| Formula | Symmetry | Case | Functional | Remark | Result |
|---|---|---|---|---|---|
| triclinic Pd8CdGa3 | P1 | - | optPBE-vdW | - | density of states within about 0.4 eV of the Fermi level 0.316 states/eV per atom |
| monoclinic Ca2Pt2In3Sn | Cm | substitutional Zr on the Ca site (Zr_Ca) (next to 8 In, 3 Pt and 2 Sn), 1 in every 8 substituted | vdW-DF3-opt2 | doubtful: it includes the strain energy of another functional's geometry | substitution energy 1.12 eV |